| Formula | Symmetry | System | Method | N(E) within ~0.2 eV of E_F [states/eV per atom] |
|---|---|---|---|---|
| MgPtIn (110) | F-43m | d_slab = 13.4 Å | DFT (PBEsol) | 0.523 |